| Compound | Theory | Remark | Formation energy of the neutral defect under Mo-rich conditions, with μ_Pb referenced to fcc Pb [eV] | Formation energy of the neutral defect under S-rich conditions, with μ_Pb referenced to fcc Pb [eV] |
|---|---|---|---|---|
| Pb on S's site in free-standing monolayer 2H-MoS2 | HSE06 hybrid DFT | a lower bound, as the guest's own compounds aren't counted; not checked against measurements | 1.18 | 2.64 |